First-principles data

Formula & Case & Method & Remark & Result \\
\hline
the gas-phase ligand exchange Ti(CH3)Cl3 + AlI3 → TiCl3I + Al(CH3)I2 & - & ωB97X-D3(BJ) & - & Ti–C bond distance (reacting bond, first reactant) 2.01 Å; Mayer bond order of the first reactant's reacting titanium–carbon bond 1.20; Ti partial charge in the first reactant (Hirshfeld scheme) 0.45 e; Al–I interatomic distance for the bond undergoing reaction in the second reactant 2.43 Å; Mayer's bond order for the reacting aluminum-iodine bond in the second-listed reactant 1.29; Hirshfeld charge at the Al center of the second reactant 0.35 e \\
short-circuited TiB2/wz-Ga0.67Sc0.33N/TiB2 heterostructure (Ti-terminated electrodes, all layers (0001)-oriented) & 8 cation planes thick, ordered alloy with zigzag chains of the rarer cation, AlB2-type TiB2 strained to fit the film, single domain, at the interface that the polarization points away from & r2SCAN+rVV10 & not checked against measurements; the electrode is strained by up to 5.3%; an interface reacted & distance along the interface normal from the film's last cations to the 1st electrode layer 2.44 Å; corrugation of the electrode plane nearest the film 0.07 Å; areal Bader charge density of the nearer half of the electrode 10.22 e/nm²; mean Bader charge q_Bader of the film's outermost N -1.68 e; signed distance from the film's outermost cation plane to its outermost nitrogen atom (outward positive) 1.17 Å \\
F/Ge(100)-(2×1) with F-Ge-Ge-F dimers & etch step (*Ge)2(*GeF)GeF + H2O(g) + H2O(g) → (*Ge)2(*GeF)Ge(OH) + HF(g) + H2O(g) (H2O replacing F, with a second H2O as the proton's relay), 1.28 nm² surface cell & transition-state theory on r2SCAN+rVV10 & this method missed its lab check on barriers; the products lie above the transition state & base-10 logarithm of the first-order rate constant in s⁻¹ for reaction of the adsorbed reactant at 25 °C 7.6; base-10 logarithm of the first-order rate constant in s⁻¹ for reaction of the adsorbed reactant at 250 °C 9.4; base-10 logarithm of the first-order rate constant in s⁻¹ for reaction of the adsorbed reactant at 600 °C 10.2 \\
gaseous ZrCl3(NiPr2) & name: trichloro(diisopropylamido)zirconium & ωB97M-V without VV10//ωB97X-D3(BJ) & - & dipole moment μ 4.32 D \\
Bi at the Σ7 (321)[-111] symmetric tilt grain boundary in bcc Mo & replacing the least crowded molybdenum atom, one solute atom for every 0.93 nm² & r²SCAN & this method missed its lab check & segregation energy relative to a substitutional site in bulk Mo (negative = favorable segregation) -1.64 eV \\
a-HfO2 with OH coverage of 6.7 nm⁻² & surface O atom (bonded to Hf, and to Si of the adsorbate; accepting an H bond from O; 1.1 Å below the adsorbate-free surface's top heavy atom) beside reacted SiMeCl3 (split into CH3Cl2Si (on O) and Cl (on Hf)), areal coverage of 0.84 per square nanometer & r2SCAN on r2SCAN+rVV10 geometries & one small patch, and a learned potential made the glass; other products may be lower & atoms-in-molecules (AIM) charge on O in the ground state -1.50 e; O Bader charge (core-hole state, incl. hole charge) -0.87 e \\
oxygen vacancy in amorphous In–Ga–O (In:Ga = 1:5) & S6 (180-atom structural model) & DD-PBE0 + transition-state theory with r2SCAN prefactors & a learned potential made the glass; not checked against measurements; corrected for the glass's own relaxation & common logarithm of the pre-exponential diffusion constant D₀ in cm² s⁻¹, charge state +2, 100 to 400 °C -0.7 \\
the reaction Cu(hfac)2* → Cu(CF3C(O)CC(CF3)O)(hfac)* + H* on Al-terminated θ-CuAl2(001) precovered with 2.7 C2H5 per nm² & 1.83 nm² cell, hfac: hexafluoroacetylacetonate & rev-vdW-DF2 & this method missed its lab check on clean surfaces' barriers; the surface itself rearranges; a lower path, on which other bonds change too, may exist; further bonds break past the saddle & TS energy vs. gas-phase reactant -2.92 eV \\